Simulation summary

InGaPSb in Pmm2 by MACE-MPA-0 (machine-learned potential) -> volume per atom 28.0 Å³ per atom
ReO3-type WO3, +1% biaxial strain in the (001) plane by r2SCAN meta-GGA (remark: doubtful) -> electron band mass 0.27 m0; vs experiment: unstrained WO3 (P21/c): electron mass 0.9 m_e (298 K, approximate value)
rock-salt BaSe in Fm-3m, no. 225, +1.5% biaxial strain in the (001) plane, other dimensions held by r2SCAN+D3(BJ) -> theoretical Eg (direct) 2.559 eV; vs experiment: unstrained BaSe (NaCl structure, Fm-3m): smallest direct gap 3.66 eV (2 K, at X)
VTiCa2O6 in P4/mmm, no. 123, at 6 GPa by DFT-LDA (remark: doubtful) -> highest spin magnetic moment among all atomic sites 0.000 μB
TaZrMoSe6, sheet by DFT (PBE) (remark: doubtful) -> D(E) averaged from about 0.2 eV below to about 0.2 eV above EF 0.513 states/eV per atom
AlGaAsSb in P3m1, no. 156 by r2SCAN meta-GGA -> volume per atom 25.8 Å³ per atom
HfSi7C8 in R3m by r2SCAN meta-GGA -> direction-averaged hole mass mh (harmonic mean) 1.078 m0
Al7GaAs8 in P-4m2, no. 115, +2% biaxial strain in the (001) plane by DFT (PBEsol) -> elastic strain energy 5.912 meV per atom, average in-plane stress (tensile positive) 2.030 GPa
CSi3 in Cmcm by r2SCAN meta-GGA -> theoretical energy band gap 0.00 eV
BiNaTeSe in P3m1, no. 156, P3m1 order with 33% unlike pairs by DFT (PBE) -> volume per atom 38.8 Å³ per atom
ZrNbCN in P4/mmm, +1.2% biaxial strain in the (001) plane by PET-OMat-S (machine-learned potential) (remark: without LO-TO splitting) -> ω_max(Γ) 568 cm^-1
ZrSi3C2Ge2 in R3m, no. 160, at 2.5 GPa by DFT (PBEsol) -> cell parameter a 3.048 angstrom, unit cell dimension c 43.44 angstrom, density ρ 4.913 g/cm³, average nearest-neighbor distance ⟨dNN⟩ 2.128 angstrom, minimum distance from Ge to its nearest neighbors 2.465 angstrom, longest Ge bond length in the first coordination shell 2.653 angstrom
Zr4Hf2C3N3 in C2/m, no. 12, +1.2% biaxial strain in the (100) plane by DFT (PBE) -> longest Zr bond length in the first coordination shell 2.370 angstrom, lattice strain Δd/d0 of the (100) planes -0.616 %
BiSb in Fm-3m, no. 225 by PET-OMat-S (machine-learned potential) -> volume per atom 32.8 Å³ per atom
AlGaIn2Se6 in R3, no. 146 by MACE-MPA-0 (machine-learned potential) -> volume per atom 24.2 Å³ per atom
Sn2SH2 in C2/m, no. 12 by DFT-LDA (remark: without LO-TO splitting) -> ω_max(Γ) 1226 cm^-1